an O vacancy near the interface of amorphous HfO2 on amorphous InGa3Zn2O8, 0.7 Å into the amorphous InGa3Zn2O8 from interface 1, total charge 0, reaction: the O vacancy + H2 → 2 H on its cations / HSE06 (remark: one path at one site in one model; an end point may not be fully relaxed; may include a change elsewhere in the stack; not checked against measurements) / forward activation energy: 1.44 eV
normal Zn-O bond near the interface of a-HfO2 on a-InGaZn4O7, 1.9 Å into the amorphous InGaZn4O7 from interface 2, total charge 0, reaction: Zn-O + H2O → Zn-OH + H-O / RPBE (remark: one path at one site in one model; not checked against measurements) / forward activation energy: 0.88 eV / backward barrier: 0.32 eV / E_FS − E_IS: 0.56 eV
N vacancy near the interface of Si3N4 deposited on the polar faces of GaN, 1.8 Å into the amorphous Si3N4 from interface 2, the N face, (000-1), of GaN against Si3N4, total charge +2, reaction: H in the N vacancy → the vacancy + H on a nearby anion / HISS (remark: one path at one site in one model; not checked against measurements) / forward activation energy: 3.28 eV / backward barrier: 1.41 eV / E_FS − E_IS: 1.87 eV
Si_2O≡Si dangling bond near the Si(001)/Al2O3 interface, 0.6 Å into the Si from interface 2, the lower (001) face of Si against Al2O3, total charge 0, reaction: Si• + H2 → Si-H + H / r2SCAN+rVV10 (remark: one path at one site in one model; the released atom ends up bonded, not free; the same calculation in HSE06 missed its lab check) / forward activation energy: 0.89 eV
N dangling bond (backed by two Si) near the interface of Si4O5N2 on Si(001), 3.7 Å into the amorphous Si4O5N2 from interface 2, total charge 0, reaction: N-H + H′2 → N-H′ + HH′ / HSE06 (remark: one path at one site in one model; not checked against measurements) / forward activation energy: 3.35 eV / backward barrier: 3.19 eV / E_FS − E_IS: 0.16 eV
SiO2 on Si0.75Ge0.25(001) strained to Si, Si dangling bond (backed by two Si and one Ge, a model of the Pb1 centre) near the interface, 1.0 Å into the Si0.75Ge0.25 from interface 1, total charge 0, reaction: Si• + HCl → Si-Cl + H / RPBE (remark: one path at one site in one model; a route with other bond changes is lower; not checked against measurements) / forward activation energy: 1.76 eV / backward barrier: 0.28 eV
defect-free O site near the all-amorphous interface of SiO2 on InGaZnO4, 4.2 Å into the amorphous InGaZnO4 from interface 1, total charge +1, reaction: O-H → H on another O, sought towards the channel's middle / r2SCAN (remark: one path at one site in one model; the reactants have a lower arrangement; not checked against measurements) / forward activation energy: 0.31 eV / E_FS − E_IS: 0.00 eV
ordinary Si–Si bond in the vicinity of the Si(001)/SiO2 interface, 0.2 Å into the amorphous SiO2 from interface 2, total charge 0, reaction: Si-Si + HCl → Si-Cl + H-Si / RPBE (remark: one path at one site in one model; an end point may not be fully relaxed; more than one step, with one saddle converged; not checked against measurements) / forward activation energy: 2.60 eV
defect-free O site near the all-amorphous interface of HfO2 on In2O3, 2.6 Å into the amorphous In2O3 from interface 2, total charge +1, reaction: O-H → H on another O, sought towards the channel's middle / HISS (remark: one path at one site in one model; an end point may not be fully relaxed; may include a change elsewhere in the stack; not checked against measurements) / forward activation energy: 0.08 eV
oxygen vacancy near the a-Al2O3/a-In3GaZn2O8 interface, 0.4 Å into the amorphous Al2O3 from interface 1, total charge +1, reaction: H in the O vacancy → the vacancy + H on a nearby anion / HISS (remark: one path at one site in one model; not checked against measurements) / forward activation energy: 2.35 eV / backward barrier: 1.22 eV / E_FS − E_IS: 1.12 eV
near-interfacial V_O in a stack of nitrided SiO2 on the polar basal planes of 4H-SiC, 0.4 Å into the amorphous SiO2 from interface 1, the Si face, (0001), of 4H-SiC against nitrided SiO2, total charge 0, reaction: Si-Si + H2 → Si-H + H-Si / HSE06 (remark: one path at one site in one model; may include a change elsewhere in the stack; not checked against measurements) / forward activation energy: 1.90 eV / backward barrier: 2.19 eV / E_FS − E_IS: -0.29 eV
an O vacancy near the interface of amorphous HfO2 on amorphous In3GaZn2O8, 2.8 Å into the amorphous In3GaZn2O8 from interface 2, total charge 0, reaction: the O vacancy + H2 → 2 H on its cations / r2SCAN+rVV10 (remark: one path at one site in one model; not checked against measurements) / forward activation energy: 0.65 eV / backward barrier: 1.16 eV / E_FS − E_IS: -0.51 eV
an O vacancy near the interface of amorphous La2O3 on amorphous SiO2, 0.5 Å into the amorphous La2O3 from interface 1, total charge 0, reaction: the O vacancy + H2 → 2 H on its cations / HISS (remark: one path at one site in one model; not checked against measurements) / forward activation energy: 0.26 eV / backward barrier: 1.25 eV / E_FS − E_IS: -0.99 eV
a Ge dangling bond (backed by three Ge) near the interface of GeO2 on Ge(001), 0.9 Å into the Ge from interface 1, total charge -1, reaction: Ge-H + H in a bond of the channel → bare Ge + H2 / r2SCAN (remark: one path at one site in one model; the bonds that change differ from those named; not checked against measurements) / forward activation energy: 0.49 eV / backward barrier: 1.61 eV / E_FS − E_IS: -1.12 eV
N-Si2 dangling bond near the polar Al0.25Ga0.75N/Si3N4 interfaces, 5.2 Å into the amorphous Si3N4 from interface 1, the metal face, (0001), of Al0.25Ga0.75N against Si3N4, total charge 0, reaction: N• + H2 → N-H + H / HISS (remark: one path at one site in one model; not checked against measurements) / forward activation energy: 0.79 eV / backward barrier: 0.96 eV / E_FS − E_IS: -0.18 eV
N dangling bond (backed by two Si) near the interface of Si3N4 on Si(001), 0.1 Å into the Si from interface 2, total charge 0, reaction: N• + H2 → N-H + H / HISS (remark: one path at one site in one model; the released atom ends up bonded, not free; not checked against measurements) / forward activation energy: 0.17 eV